* Li6VSbO8 in #3: HSE E_mix (ref. Li3VO4 and Li3SbO4, both P2/c) 6.187 meV per atom